DFT results

Formula; Space group; Functional; Bulk modulus [GPa]
LaYO2Te; No. 107; SevenNet-0 (machine-learned potential); 65
Nb2MoGe2; No. 127; HSEsol; 219
ordered TaW0.5Mo2.5; No. 139; r²SCAN; 263
YGe3; No. 139; r²SCAN; 64
Zr3Pt3Ge2Si; No. 189; MACE-MPA-0 (machine-learned potential); 163
MgPbSnSe3; No. 156; r²SCAN; 57
C6H18B3Cl6N3Pb3; No. 161; SevenNet-0+D3(BJ) (machine-learned potential); 14
Co2PtNi3; No. 166; EAM (force field); 200
VPdSi; No. 62; MACE-MPA-0 (machine-learned potential); 186
ScSbS; No. 129; PET-OMat-S (machine-learned potential); 72
BaZnIn6; P4/mmm; PET-MAD-S 1.6 (machine-learned potential); 43
Ta8V3CrIr4; No. 221; PET-OMat-S (machine-learned potential); 240